Calculated properties

RbAlPH in P6<sub>3</sub>mc, No. 186
functional: revTPSS
mean electron mass: 0.42 m_e

Li<sub>8</sub>SnSiO<sub>8</sub> in Amm2, No. 38
functional: HSE06
mean electron mass: 0.65 m_e

YbOCl in R-3m, No. 166, -1% [11-20] uniaxial strain
functional: MS1
mean electron mass: 1.24 m_e

C<sub>2</sub>H<sub>6</sub>S<sub>6</sub> in P2<sub>1</sub>/c, No. 14
functional: rVV10
mean electron mass: 2.00 m_e